Q: What does HSE06 give for Be$_{8}$ZrTa$_{3}$ [Fmmm, #69] (remark: without LO-TO splitting)?
A: The highest optical phonon frequency at Γ is 721 1/cm.

Q: What does HSE06+D3(BJ) give for C$_{14}$H$_{10}$N$_{2}$ [P2$_{1}$/c, #14] (under 2 GPa) (remark: without LO-TO splitting)?
A: The highest optical phonon frequency at Γ is 3612 1/cm.

Q: What does PBEsol give for Mo$_{8}$Co [I4/mmm, #139] (remark: without LO-TO splitting)?
A: The highest optical phonon frequency at Γ is 246 1/cm.

Q: What does PET-OMat-S (machine-learned potential) give for Nb2Ru2GeSi [Pmc21] (remark: without LO-TO splitting)?
A: The highest optical phonon frequency at Γ is 401 1/cm.

Q: What does PBEsol give for Ba$_{3}$NbFe$_{2}$S$_{9}$ [P$\bar{3}$m1, #164] (remark: without LO-TO splitting)?
A: The highest optical phonon frequency at Γ is 410 1/cm.

Task: estimate the EAM (force field) result for NiPtCo$_{6}$ [P4/nmm, #129] (remark: without LO-TO splitting).
Answer: highest optical phonon frequency at Γ 306 1/cm

Q: What does SevenNet-l3i5 (machine-learned potential) give for Mn$_{2}$Fe$_{3}$Pt$_{2}$Co [Pmm2, #25] (remark: without LO-TO splitting)?
A: The highest optical phonon frequency at Γ is 354 1/cm.

Q: What does SevenNet-0 (machine-learned potential) give for CdAuF$_{5}$ [P$\bar{1}$, #2] (remark: without LO-TO splitting)?
A: The highest optical phonon frequency at Γ is 534 1/cm.

Task: estimate the PET-OMAD-S+D3(BJ) (machine-learned potential) result for Cu$_{2}$AlBSe$_{4}$ [I$\bar{4}$, #82] (remark: without LO-TO splitting).
Answer: highest optical phonon frequency at Γ 563 1/cm

Q: What does HSE06 give for MnPd$_{2}$Co$_{3}$ [C2/m, #12] (remark: without LO-TO splitting)?
A: The highest optical phonon frequency at Γ is 245 1/cm.

Q: What does PBEsol give for InGa$_{2}$Al$_{3}$P$_{6}$ [P3m1, #156] (remark: without LO-TO splitting)?
A: The highest optical phonon frequency at Γ is 461 1/cm.

Q: What does PET-OMAD-S (machine-learned potential) give for CsKInBi [R3m] (remark: without LO-TO splitting)?
A: The highest optical phonon frequency at Γ is 144 1/cm.